Computed values

[DFT-HSE06] HfZrO4 (Cmmm), Mg on Zr's site (remark: this charge state isn't settled): nearest-neighbour Mg–O distance, charge state +2 = 1.86 Å, Mg displacement from the ideal lattice site, charge state +2 = 0.51 Å, nearest-neighbour Mg–O distance, charge state +1 = 1.92 Å, Mg displacement from the ideal lattice site, charge state +1 = 0.40 Å, nearest-neighbour Mg–O distance, charge state -2 = 2.12 Å, Mg displacement from the ideal lattice site, charge state -2 = 0.01 Å
[r2SCAN+rVV10] CF2 adsorbed on Si(110), with one H on each top Si atom, coverage 0.80 per nm², reacted: CHF2 (with H from the surface, on Si) (remark: not checked against measurements; other products may be lower): reactive adsorption energy E_ads vs. gas-phase adsorbate (more negative = stronger binding) = -2.66 eV
[HSE06 ΔSCF on r2SCAN geometries] amorphous In-Ga-Zn oxide (In:Ga:Zn = 5:1:3), In atom (neighbours O at 2.16, 2.18, 2.22, 2.23, 2.46 and 2.53 Å; H at 1.78 Å; nearest metal Zn at 2.97 Å; 1.78 Å from the defect) at interstitial H (charge -1; as H on metal; nearest metals In at 1.8 Å, In at 2.1 Å, Zn at 2.3 Å, In at 3.2 Å and In at 3.3 Å) (remark: not checked against measurements; a learned potential made the glass; usually not the lowest form at this charge; includes a lasting rearrangement of the glass; without the cell's charged background, about 0.2 eV higher per unit of positive charge): indium 3d core-level binding energy minus its mean value in the film without defects = -0.42 eV
[DD-RSH-CAM] Si2ON2 (Cmc21, No. 36), B substituting for O: nearest-neighbour B–O distance, charge state +3 = 1.42 Å, B displacement from the ideal lattice site, charge state +3 = 2.03 Å, nearest-neighbour B–O distance, charge state +2 = 1.37 Å, B displacement from the ideal lattice site, charge state +2 = 1.20 Å, nearest-neighbour B–O distance, charge state +1 = 1.44 Å, B displacement from the ideal lattice site, charge state +1 = 1.03 Å
[r2SCAN+rVV10] a shorted capacitor of tetragonal (P4mm) PbTiO3 (001) between SrO-ended SrMoO3(001) electrodes, 17 cation planes thick, ending in TiO2, cubic perovskite SrMoO3 strained to fit the film, abrupt single-domain model, planes counted from the interface that the polarization points away from (remark: not checked against measurements): N(E_F) in cation plane 13 = 0.60 per eV per cation, N(E_F) in cation plane 14 = 0.0068 per eV per cation, N(E_F) in cation plane 15 = 0.73 per eV per cation, N(E_F) in cation plane 16 = 0.0090 per eV per cation, N(E_F) in cation plane 17 = 0.65 per eV per cation
[optB88-vdW//rev-vdW-DF2] the reaction SiCl2OH* → SiCl2* + OH* on Ru/Si-terminated CsCl-type RuSi(110) (remark: the same calculation in rev-vdW-DF2 missed its lab check): E_a from the adsorbed reactant = 0.91 eV
[optB88-vdW//rev-vdW-DF2] HCO* → CO* + H* on Rh(111) (remark: the same calculation in rev-vdW-DF2 missed its lab check): E_a from the adsorbed reactant = 0.39 eV
[RPBE on r2SCAN geometries] Ti (P63/mmc, No. 194), Al dissolved (remark: the same calculation in r2SCAN missed its lab check on differences between solutes): equilibrium E_a for diffusion via vacancies, from the ground-state site = 2.93 eV
[DFT-r2SCAN] MoSi2 (I4/mmm), C11b structure, in tension along [111], other stresses relaxed (remark: past the first instability in r2SCAN): true stress at 12.5% elongation = 37.7 GPa, true stress at 15% elongation = 39.6 GPa, true stress at 16.3% elongation = 40.0 GPa, true stress at 16.9% elongation = 39.9 GPa, true stress at 17.5% elongation = 39.7 GPa, true stress at 18.1% elongation = 39.1 GPa
[ωB97M-V/SMD//B3LYP-D4 with no outer waters] [LaF3(OH)(H2O)3]⁻ anion in water, distorted capped trigonal prismatic, singlet: E(HOMO) = -10.206 eV, LUMO energy level (E_LUMO, potentially a diffuse state) = 0.518 eV, continuum solvation free energy ΔG_solv = -352.2 kJ/mol, electric dipole moment with respect to the center of mass = 10.71 D
[ωB97X-D3(BJ)] gaseous Al(NEt2), name: (diethylamido)aluminium: Hirshfeld charge q(Al) = 0.14 e, Hirshfeld charge on the NEt2 ligand = -0.14 e
[DFT-HSE06] boron-doped wurtzite Al0.67Sc0.33N (4.17% of cation sites), no applied stress, one SQS realization with cell contents Al30Sc16B2N48, uniformly poled (one domain) (remark: not checked against measurements): elastic stiffness coefficient c11 (Voigt notation) = 304 GPa, elastic stiffness coefficient c12 (Voigt notation) = 147 GPa, elastic stiffness coefficient c13 (Voigt notation) = 133 GPa, elastic stiffness coefficient c33 (Voigt notation) = 204 GPa, elastic stiffness coefficient c44 (Voigt notation) = 107 GPa
[DFT-r2SCAN] amorphous Ga2O3 (a-Ga2O3), Ga atom (bonded to 5 O at 1.92 to 1.99 Å) (the lower in coupling of 2 such), no defects, quench #2 (remark: such values missed their lab check; a learned potential made the glass): ⁷¹Ga quadrupolar coupling constant C_Q = -13.7 MHz, electric-field-gradient (EFG) asymmetry η = 0.69
[r2SCAN-D4//ωB97X-D3(BJ)] the gas-phase dissociation Ru(iPrCp) → Ru + iPrCp (remark: not checked against measurements; an atom's spin-orbit lowering may be too small): bond dissociation energy at 0 K = 3.11 eV
[RPBE on r2SCAN geometries] Ti3SiC2 (P63/mmc, No. 194), vacancy-mediated Al diffusion, Si-site substitutional–vacancy pair, vacancy also on the Si site (remark: not checked against measurements): vacancy–solute binding energy, positive for attraction = -0.01 eV
[ωB97M-V//ωB97X-D3(BJ)] gas-phase release of a singly charged chlorine cation from TaCl3(NH2)⁺ to form TaCl2(NH2) (remark: not checked against measurements; a ground state's spin is unsure; spin-contaminated): reaction energy for dissociation at 0 K = 10.59 eV
[DFT-PBEsol] AuYSi (P63/mmc, No. 194), DFT-r2SCAN optimised crystal structure: ρ₀λ product along a (constant mean free path approximation) = 21.2 ×10⁻¹⁶ Ω m², resistivity–mean free path product for transport along c, constant-λ approximation = 15.4 ×10⁻¹⁶ Ω m², ρλ product (constant mean free path, from the direction-averaged conductivity) = 18.8 ×10⁻¹⁶ Ω m²
[HSE06 on r2SCAN geometries] amorphous InGaZnO4 (a-InGaZnO4), O atom (bonded to 4 In at 2.09 to 2.20 Å), no defects, quench #2 (remark: such values missed their lab check; a learned potential made the glass): ¹⁷O QCC (C_Q) = -1.79 MHz
[RPBE] diffusion of the Ir vacancy along the coincidence interface of IrAl(110) with Ta-terminated WC-type TaN(0001), periodic interface cell with 9:16 surface cells, 5.9° between the lattices, TaN strain -0.4% × -4.2% (remark: the same calculation in r2SCAN missed its lab check; an idealized interface): migration barrier along [001] = 3.27 eV, migration barrier along [1-10] = 3.27 eV, excess migration barrier over bulk for the easiest direction = -0.97 eV, migration barrier in the easiest direction minus the bulk's, plus the segregation energy = -0.19 eV
[r2SCAN with semicore states] amorphous In-Ga-Zn oxide (In:Ga:Zn = 2:2:1), Ga atom (bonded to 4 O at 1.79 to 1.89 Å), defect-free, quenched sample 4 (remark: such values missed their lab check; a learned potential made the glass): ⁷¹Ga quadrupolar coupling constant C_Q = -13.3 MHz
[ωB97M-V//ωB97X-D3(BJ)] process e⁻ + SiH3(NCO) → SiH3 + NCO⁻ (dissociative attachment, gas phase) (remark: not checked against measurements): minimum energy thermochemically required for the reaction at 0 K = 1.50 eV
[r2SCAN-D4//ωB97X-D3(BJ)] gas-phase ion-pair formation e⁻ + PH2(SiMe3) → PH(SiMe3)⁺ (rearranged) + H⁻ + e⁻ (remark: not checked against measurements): minimum energy thermochemically required for the reaction at 0 K = 9.87 eV
[ωB97X-D3(BJ)] gaseous Se(SH)2⁺, doublet, cation of: bis(sulfanyl)selenium: Hirshfeld charge q(Se) = 0.41 e, net Hirshfeld charge of each SH group = 0.30 e, Hirshfeld spin population on the Se atom = 0.55, Hirshfeld spin population on each sulfanyl ligand = 0.23
[ωB97X-D3(BJ)] entrance-channel complex for gas-phase formation of Ta(SiH2I)I4 from TaI5 and SiH2 by insertion, spin singlet: Ta-I bond length (bond that breaks during the reaction) = 2.81 Å, Ta-I MBO (bond broken on reaction) = 0.70, Ta–Si distance (bond formed in the reaction) = 3.23 Å, Mayer bond index of the Ta-Si bond that the reaction creates = 0.27, Si–I distance (bond formed in the reaction) = 2.60 Å, Mayer bond index of the Si-I bond that the reaction creates = 0.78
[DFT-HSE06] GaN, W substituting for Ga, energetically preferred configuration in each charge state (remark: not checked against measurements): (+2/+1) defect level above the top of the valence band = 1.90 eV, pressure derivative of the (+2/+1) level position above the valence-band maximum = -5 meV/GPa, ∂(E_CBM − ε(+2/+1))/∂P = 43 meV/GPa
[ωB97M-V/SMD//B3LYP-D4 with no outer waters and a literature proton hydration energy] aqueous equilibrium [Zn(C2H5O7P2)(H2O)4]⁻ ⇌ [Zn(C2H4O7P2)(H2O)3]²⁻ + H2O + H⁺, ligand, in any protonation state: 1-hydroxyethane-1,1-diphosphonate (remark: this method missed its lab check; the method's mean absolute error on like measurements is 4.1 log units): pKa (25 °C) = 9.2, standard Gibbs free energy of reaction at 25 °C = 52.3 kJ/mol
[B2GP-PLYP-D3(BJ)//ωB97X-D3(BJ)] CHClI⁺ + F + 2e⁻ channel in electron ionization of gaseous CHFClI (remark: this method's mean absolute error is over its lab check's limit): minimum energy thermochemically required for the reaction at 0 K = 12.38 eV
[ωB97M-V/SMD//B3LYP-D4] aqueous-phase Si–Cl scission of SiCl2(OH)-Cl by the OH⁻ ion, 3 additional explicit water molecules, 1 M etchant, associative mechanism (remark: this method missed its lab check): gas-phase electronic energy term in the Gibbs free energy barrier ΔG‡ at 25 °C = 198.8 kJ/mol, ΔΔG‡_solv (continuum model, 25 °C) = -134.0 kJ/mol, ΔZPVE term in ΔG‡ (25 °C) = -0.9 kJ/mol, thermal enthalpy part of the Gibbs energy barrier at 25 °C = -3.3 kJ/mol, entropy term (-TΔS) of the free energy barrier at 25 °C = 8.1 kJ/mol
[PBE0-D3(BJ)//ωB97X-D3(BJ)] ion-pair production in the gas phase (e + GeHF3 → GeF3⁺ + H⁻ + e) (remark: not checked against measurements): minimum energy thermochemically required for the reaction at 0 K = 13.04 eV
[CCSD(T)//PBE0-D3(BJ)] gas-phase reaction TeMe(vinyl) → TeMe + vinyl (remark: not checked against measurements; spin-orbit coupling is treated only roughly): DH_298 (bond dissociation enthalpy) = 260.8 kJ/mol
[HSE06 on r2SCAN+rVV10 geometries] 4H hexagonal YAlO3, stress-free, space group P31c (remark: not checked against measurements; the 4H hexagonal cell's phonons weren't tested): calculated energy band gap = 6.90 eV
[PBE0-D3(BJ)//ωB97X-D3(BJ)] the gas-phase ion-pair formation e⁻ + SnCl4(SMe2) → SnCl4⁻ + Me2S⁺ + e⁻ (remark: not checked against measurements): minimum energy thermochemically required for the reaction at 0 K = 6.50 eV